C₃Mo₄ (P6₃/mmc, hexagonal), spin polarization neglected; r²SCAN; average volume per atom 11 Å^3/atom
Ac₅Si₄ (P6/mmm, hexagonal), nitrogen interstitial (Nᵢ); r²SCAN; binding energy of an extra nitrogen atom to the host lattice 2.59 eV; relaxation volume of one N interstitial 1.3 Å³; change in total cell magnetisation on addition of one nitrogen atom -1.07 μB